## MeOH adsorbed on GaAs(100)-(2×2), ending in As-S pairs, molecular adsorption, coverage 0.78 nm⁻²
r²SCAN+rVV10 results
shortest H-bond distance r(H···S), adsorbate O-H donor: 2.42 angstrom
largest change in d(C–O) from the free to the adsorbed molecule: 0.011 angstrom
largest change in d(O–H) from the free to the adsorbed molecule: 0.007 angstrom
largest change in d(C–H) from the free to the adsorbed molecule: -0.006 angstrom

## [Au(NO3)2]⁻(aq), linear, singlet, ligand bound by 2 O; ligand, in any protonation state: nitrate
B3LYP-D4/C-PCM with 12 explicit outer waters results
average distance between Au and the ligand's coordinating O: 2.054 angstrom
nHB donated to outer-shell waters: 0.00
number of H-bonds accepted by the solute from the outer waters: 5

## SiH3SiH2SiH2 adsorbate on Si-terminated NbSi2(10-12) bearing 16.9 Nb atoms nm⁻², lateral cell area: 1.53 nm²
RPBE//rev-vdW-DF2 results
remark: the same calculation in rev-vdW-DF2 missed its lab check on clean surfaces; the surface itself rearranges; the layer rearranges into a lower form than its reference; an adsorbed state may be short-lived; the layer is metastable
formation energy ΔEf with respect to gaseous SiH4 and H2: -2.68 eV

## non-crystalline In-Ga oxide of metal composition In:Ga = 1:5, O atom (neighbours Ga at 1.86 Å (which has 4 O), Ga at 1.89 Å (4 O), Ga at 1.95 Å (5 O)), non-defective cell, melt-quench realization 7, spectrum broadened by 1 eV, photon energies calibrated using the experimental ZnO peak
r²SCAN with half a core hole results
remark: not checked against measurements; a learned potential made the glass
absolute height of the 1st of 3 peaks in the oxygen K-edge absorption spectrum: 1.30 Mb
O K-edge XAS peak cross-section (peak 2 of 3): 0.84 Mb
σ_peak (O K-edge XAS, peak 3 of 3): 0.48 Mb

## splitting of the silicon model compound SiF3-SiH2SiH3 at the Si-Si bond by the OH⁻ anion in water, 3 additional explicit water molecules, 1 M etchant, associative mechanism
r²SCAN-D4/SMD//B3LYP-D4 results
remark: this method missed its lab check
ΔG of the product complex vs. separated reactants (25 °C): -166.9 kJ mol⁻¹

## gaseous MoO2H2, name: dihydridodioxomolybdenum
binary-encounter-Bethe (BEB) theory on Hartree-Fock orbitals with an ωB97M-V threshold results
remark: not checked against measurements
total EI cross section (12 eV): 0.00233 Å²

## ZrSiO4 (I41/amd), C on the O site
DD-RSH-CAM results
remark: this charge state isn't settled
d_min(C–Si), q = -1: 1.76 angstrom
magnitude of the C displacement from its lattice site for defect charge -1: 0.05 angstrom
d_min(C–Si), q = -2: 1.72 angstrom
magnitude of the C displacement from its lattice site for defect charge -2: 0.05 angstrom

## clean InP(110), band of the Hf-Cl stretch of Cl bonded to Hf (one mode per cell) at the reacting site after the step HfCl4 → HfCl3* + Cl*, A_cell = 1.5 nm²
rev-vdW-DF2 results
remark: not checked against measurements; the product may have lower forms
out-of-plane IR intensity per cell: 23 km/mol

## fluorinated α-Al2O3(0001) with 15.3 F/nm², ligand transfer F* + SiBr4 → Br* + SiFBr3, which hands Br to a top Al atom (originally bonded to 3 O and 3 F), A = 1.37 nm² per surface cell
RPBE//r²SCAN+rVV10 results
remark: r2SCAN+rVV10 missed its lab check on barriers; a higher saddle may lie on the way; a surface atom is also pulled from its site
ΔE‡ relative to the adsorbed state: 2.50 eV
energy of the transition state relative to the isolated reactants: 2.69 eV
reverse barrier height referenced to the adsorbed products: 0.79 eV
largest cumulative energy rise from any state to a later one on the reaction and desorption pathway: 2.69 eV

## non-crystalline In-Ga oxide of metal composition In:Ga = 2:1, O atom (bonded to 3 In and 1 Ga; 2.41 Å from the defect) at an O vacancy holding two H (charge 0; as two H on metals; the missing O was bonded to 1 In and 2 Ga; nearest metals Ga at 2.0 Å, Ga at 2.1 Å, In at 2.4 Å, In at 2.9 Å and Ga at 3.6 Å)
LAK on r²SCAN geometries results
remark: such values missed their lab check; a learned potential made the glass
¹⁷O quadrupolar coupling constant C_Q: -2.24 MHz

## the gas-phase reaction CoCp(CO)2 + Si(OCH3)(OSiH3)3 → Co(CH3O)(CO)2 + Si(OSiH3)3(cyclo[CHCHCHCHCH]), second reactant: a molecular model of a methoxy group; surface modeled: silica
transition-state theory with Eckart tunneling on PW6B95-D3(BJ)//ωB97X-D3(BJ) results
remark: not checked against measurements; a lower saddle may exist; needs a change of spin, so may be far slower; another path, which needs no crossing of spins, may set the rate
log10 of the high-pressure-limit rate constant (cm³ molecule⁻¹ s⁻¹) for the triplet pathway at 100 °C: -39.9
log10 of the high-pressure-limit rate constant (cm³ molecule⁻¹ s⁻¹) for the triplet pathway at 200 °C: -34.6
log10 of the high-pressure-limit rate constant (cm³ molecule⁻¹ s⁻¹) for the triplet pathway at 300 °C: -31.4
log10 of the high-pressure-limit rate constant (cm³ molecule⁻¹ s⁻¹) for the triplet pathway at 400 °C: -29.1

## GaN, layered hexagonal, buckling suppressed by constraint, Fe dopant on 8.33% of cation sites, fully relaxed Ga44Fe4N48 supercell, one special quasi-random structure
LDA results
remark: not checked against measurements
cell length a: 3.285 angstrom
lattice constant c: 4.651 angstrom